compound; space group; functional; r2SCAN band gap before spin-orbit correction [eV]
lithium calcium orthosilicate (Li₂CaSiO₄); I4̄2m, #121; r2SCAN; 6.22